| crystal | symmetry | system | method | remark | result |
|---|---|---|---|---|---|
| NbSSe | - | atomically thin sheet, parallel-stacked bilayer with Se in the hollow position | rSCAN | - | density of states within about 0.2 eV of the Fermi level 0.877 states/eV per atom |
| LaZn2 intermetallic | P6/mmm, #191 | - | DFT-LDA | - | density of states within about 0.4 eV of the Fermi level 0.989 states/eV per atom |
| SrNaHg2 intermetallic | Fm-3m, #225 | - | revPBE+D3(BJ) | doubtful: it includes the strain energy of another functional's geometry | energy of formation -0.39 eV/atom |
| LiLaCdSbAs | Pmmm, #47 | (2+2) SL | PET-OMAD-S (machine-learned potential) | - | energy of formation -0.65 eV/atom |